Simulation summary

At the r2SCAN0 level, IrSbTe [Pca2₁] shows a calculated bandgap of 1.8 eV.